Simulation summary

According to LAK on r2SCAN geometries, a Ga atom (bonded to 5 O; 3.78 Å from the defect) at an O vacancy holding two H (charge +2; as one H on metal and a hydroxyl; the missing O was bonded to 1 In, 1 Ga and 2 Zn; nearest metals Ga at 1.9 Å, Zn at 2.1 Å, Zn at 2.5 Å, In at 2.6 Å and Ga at 3.5 Å) in amorphous InGaZnO4 (cooled at 3 K/ps) (remark: such values missed their lab check; a learned potential made the glass; includes a lasting rearrangement of the glass) has a ⁷¹Ga NMR quadrupolar coupling parameter C_Q of -17.2 MHz.